DFT results

Q: What does WC give for Ag3 Al2 Au1 [Amm2]?
A: The N(E) within ~0.4 eV of E<sub>F</sub> is 0.236 states/eV per atom.